DFT results

We ran r2SCAN+rVV10 on a free-standing (110) film of 8 cation layers cut from polar orthorhombic (Pca21) ZrO2 (polar axis c, with 1 × (3 O replaced by 2 N) on each face per 37 Å² cell) (remark: not checked against measurements) and found that its mean bond length of N bound to 3 cations (at the surface) is 2.14 Å, its mean Bader charge of N bound to 3 cations (at the surface) is -1.76 e, its mean bond length of O bound to 3 cations (at the surface) is 2.12 Å and its mean Bader charge of O bound to 3 cations (at the surface) is -1.32 e. We ran r2SCAN+rVV10 on a free-standing (11-20) film of 10 cation layers cut from wurtzite (P63mc) AlN (with 1 H2O taken up on each face per 27 Å² cell) (remark: not checked against measurements) and found that its mean bond length of N bound to 3 cations (at the surface) is 1.81 Å, its mean Bader charge of N bound to 3 cations (at the surface) is -2.31 e, its mean bond length of NH2 bound to 1 cation (at the surface) is 1.79 Å, its mean Bader charge of NH2 bound to 1 cation (at the surface) is -0.81 e, its mean bond length of O bound to 3 cations (at the surface) is 1.80 Å and its mean Bader charge of O bound to 3 cations (at the surface) is -1.71 e. We ran r2SCAN+rVV10 on an unsupported w-GaN(0001) film (P6_3mc, 3 cation layers) (bare, faces named by its polarization as cut) (remark: not checked against measurements; the film left that phase as it relaxed, and what it became depends on the search) and found that its mean bond length of N bound to 3 cations (at the polarization's negative face) is 1.84 Å and its mean Bader charge of N bound to 3 cations (at the polarization's negative face) is -1.63 e. We ran r2SCAN+rVV10 on a slab model of the tetragonal Hf0.5Zr0.5O2 (101) surface (P42/nmc, free-standing, 5 cation layers) (indexed on a 3.6 × 3.6 × 5.2 Å cell, Hf and Zr in alternate planes, with 1 × (3 O replaced by 2 N) on each face per 45 Å² cell) (remark: not checked against measurements; it may have no barrier to the lower form; only metastable) and found that its mean bond length of N bound to 3 cations (at the face with the higher vacuum level) is 2.11 Å, its mean Bader charge of N bound to 3 cations (at the face with the higher vacuum level) is -1.65 e, its mean bond length of N bound to 4 cations (at the face with the higher vacuum level) is 2.15 Å, its mean Bader charge of N bound to 4 cations (at the face with the higher vacuum level) is -1.70 e, its mean bond length of O bound to 2 cations (at the face with the higher vacuum level) is 2.02 Å and its mean Bader charge of O bound to 2 cations (at the face with the higher vacuum level) is -1.32 e.